trigonal Nb2 S5 [P321] by r²SCAN+D4 => exfoliation energy 11.5 meV/Å², exfoliation energy without the dispersion term 5.1 meV/Å²
tetragonal Ca2 Hf1 O4 [P4122] by DFT (r2SCAN) => density 5.21 g/cm³, energy above competing phases 36 meV/atom, cohesive energy 6.62 eV/atom
triclinic Cu1 Na3 Nb2 O12 Sb2 [P-1] by DFT (r2SCAN) => bulk modulus 76 GPa
monoclinic Al4 Ga2 O9 [C2/m] by hybrid DFT (HSE06) => net moment 0.00 μB/atom